Simulation summary

1. IrMo2O6 (P-3m1, no. 164), pressurized to 2.5 GPa: r2SCAN+SOC (remark: not the ground state) calculated band gap 0.00 eV